First-principles data

Compound & System & Theory & Remark & Binding energy E$_{b}$ of the hafnium 4f7/2 level with respect to the vacuum level of the surface without adsorbates (calibrated to one measured line) [eV] \\
\hline
aminated m-HfO$_{2}$(001) with 3.8 bridging NH$_{2}$/nm² and 3.8 bridging OH/nm² & surface Hf atom (bonded to 6 O; 1.7 Å below the adsorbate-free surface's top heavy atom) beside reacted Hf(NMe2)4 (turned into C8H25HfN4 (with H from the slab, on N and O)), adsorbate coverage of 0.95 per nm² & r2SCAN ΔSCF on r2SCAN+rVV10 geometries & its lab check passed, but had no case like this; the surface is metastable, as it has a lower form; its calibration, in a metal, may not carry over; other products may be lower; less sure for a transition metal in a compound & 20.36 \\